DFT results

At the PBEsol level, diffusion of the Ti self-interstitial along the coincidence interface of C54 TiSi2(001) with Ru(0001) (matched at 1:3 surface cells, rotated by 29.9°, Ru strained by 2% and 1.4%, with a the shortest axis and c the longest) (remark: the same calculation in r2SCAN missed its lab check; an idealized interface; metastable, as the host can rebuild around the defect; the defect's lowest form includes an antisite, and might come apart; a path might leave an antisite behind) shows a migration barrier in the easiest direction minus the bulk's, plus the segregation energy of 0.47 eV.

At the r2SCAN level, diffusion of the Si vacancy along the coincidence interface of tetragonal MoSi2(110) with N-terminated wurtzite AlN(000-1) (4:9 heterointerface supercell, azimuthal angle 0.1°, misfit strain of -2.8% and -3.1% accommodated in AlN) (remark: this method missed its lab check; an idealized interface) shows a migration barrier in the easiest direction minus the bulk's, plus the segregation energy of -0.38 eV.